melt-quenched amorphous Sn0.76Mg0.19Ga0.05Ox / r2SCAN+rVV10 (remark: a learned potential made the glass) / density 6.05 g/cm³
amorphous Sn73Al27 oxide / r2SCAN+rVV10 (remark: a learned potential made the glass) / electronic dielectric constant 3.98 / static dielectric constant 13.3
melt-quenched amorphous Al0.63P0.3Si0.07O1.83 / r2SCAN+rVV10 (remark: a learned potential made the glass) / density 2.87 g/cm³
melt-quenched amorphous Se0.47Ge0.21In0.2P0.12 / r2SCAN+rVV10 (remark: a learned potential made the glass) / density 4.97 g/cm³
melt-quenched amorphous S0.79As0.14Si0.07 / r2SCAN+D3 (remark: a learned potential made the glass) / theoretical gap without tail states 2.390 eV
melt-quenched amorphous silicon aluminum oxynitride (Si0.62Al0.38O0.849N0.641) / r2SCAN+rVV10 (remark: a learned potential made the glass) / Cahill-Pohl minimum thermal conductivity at 300 K 1.4 W/(m K) / Cahill-Pohl minimum thermal conductivity at high temperature 2.0 W/(m K) / longitudinal speed of sound 8.50 km/s / transverse speed of sound 4.82 km/s
amorphous La2O3, holes trapped by the film itself / HSE (remark: this method missed its lab check; a learned potential made the glass) / standard deviation over sites of the vertical level above valence band (charge +1 to 0) 0.11 eV
amorphous B48N39C8H5 at 3.013 g/cm³ / r2SCAN+rVV10 (remark: a learned potential made the glass; the glass is under strong stress) / mean Born charge (B) 1.89 e / mean Born charge (C) -0.92 e / mean Born charge (H) 0.11 e / mean Born charge (N) -2.13 e
melt-quenched amorphous Ge0.42Se0.29Te0.29 / r2SCAN+rVV10 (remark: a learned potential made the glass; this method failed its lab check; its conductivities tend to be low) / Allen-Feldman thermal conductivity at 300 K 0.157 W/(m K) / thermal diffusivity at 300 K 0.119 mm²/s
melt-quenched amorphous S0.48Te0.27Ge0.25 / r2SCAN+rVV10 (remark: a learned potential made the glass) / static dielectric constant 10.5
melt-quenched amorphous Se0.28Te0.28Sb0.24S0.2 / r2SCAN+rVV10 (remark: a learned potential made the glass; this method failed its lab check; its conductivities tend to be low) / Allen-Feldman thermal conductivity (100 K) 0.136 W/(m K) / Allen-Feldman thermal conductivity (150 K) 0.143 W/(m K) / Allen-Feldman thermal conductivity (200 K) 0.145 W/(m K) / Allen-Feldman thermal conductivity (250 K) 0.147 W/(m K) / Allen-Feldman thermal conductivity (400 K) 0.148 W/(m K) / Allen-Feldman thermal conductivity (500 K) 0.149 W/(m K)
melt-quenched amorphous Ge0.35Te0.35As0.15Sn0.15 / r2SCAN+rVV10 (remark: a learned potential made the glass; this method failed its lab check; its conductivities tend to be low) / Allen-Feldman thermal conductivity at 300 K 0.180 W/(m K) / thermal diffusivity at 300 K 0.131 mm²/s
melt-quenched amorphous hafnium-oxygen (33.3 at.% Hf and 66.7 at.% O), cadmium on the hafnium site / HSE (remark: this method missed its lab check; a learned potential made the glass; only 3 of 6 sites gave a value) / standard deviation over sites of the vertical level above valence band (charge -2 to -1) 0.09 eV
melt-quenched amorphous Sn0.6Ga0.21Al0.19O1.8 / r2SCAN+rVV10 (remark: a learned potential made the glass; this method failed its lab check; its conductivities tend to be low) / Allen-Feldman thermal conductivity (100 K) 0.427 W/(m K) / Allen-Feldman thermal conductivity (150 K) 0.587 W/(m K) / Allen-Feldman thermal conductivity (200 K) 0.702 W/(m K) / Allen-Feldman thermal conductivity (250 K) 0.785 W/(m K) / Allen-Feldman thermal conductivity (400 K) 0.919 W/(m K) / Allen-Feldman thermal conductivity (500 K) 0.961 W/(m K)
melt-quenched amorphous Te0.47Ge0.21As0.18Se0.14 / r2SCAN+rVV10 (remark: a learned potential made the glass; this method failed its lab check; its conductivities tend to be low) / Allen-Feldman thermal conductivity (600 K) 0.131 W/(m K)
melt-quenched amorphous Se0.43Sb0.22Ge0.2S0.15 / r²SCAN (remark: a learned potential made the glass) / static dielectric constant 17.023